Calculations on α-tetraphosphorus tetrasulfide with r2SCAN+rVV10 yield a density of 2.26 g/cm³, an energy above competing phases of 24 meV/atom and a cohesive energy of 3.47 eV/atom. When P4S4 (C2/c) is measured, the density is 2.22 g/cm³ (α).
With r²SCAN, we obtain for ilmenite-type ZnSnO3 (R-3) a density of 6.75 g/cm³, an energy above competing phases of 54 meV/atom and a cohesive energy of 4.34 eV/atom.
With r2SCAN+U+rVV10, we obtain for Ca2Fe7O11 (#12) a density of 5.09 g/cm³ and an energy above competing phases of 11 meV/atom.
With r2SCAN+rVV10, we obtain for Na5BaI7 (#63) a density of 4.12 g/cm³, an energy above competing phases of 10 meV/atom and a cohesive energy of 3.00 eV/atom.